| Formula | System | Functional | Remark | dTS(N–Si) of the bond formed in the reaction [Å] | dTS(N–Si) of the bond cleaved in the reaction [Å] | Lower bound on the saddle-point imaginary frequency [1/cm] |
|---|---|---|---|---|---|---|
| amorphous Si3N4 with 4.3 NH2 and 4.3 NH per nm² | reaction Mo(NMe2)4 → MoC8H24N4* (in which the surface's N-Si bond parts; Mo(NMe2)4 = tetrakis(dimethylamido)molybdenum), 1.16 nm² cell | r2SCAN+rVV10 | a structure isn't fully relaxed; one patch of a glass that a learned potential made; the slab has a lower form | 2.46 | 2.25 | 202 |